single Mo-for-Al substitution in the terminating Al plane of RuAl(100) / BEEF-vdW on rescaled rev-vdW-DF2 geometries (remark: the same calculation in rev-vdW-DF2 missed its lab check on pure metals; magnetic, but relaxed without spin) / ΔE_sub (Mo from Mo(s), Al to Al(s)) 2.14 eV / E_segr from a like site at 5.8 Å depth to this site (negative if exothermic) 1.47 eV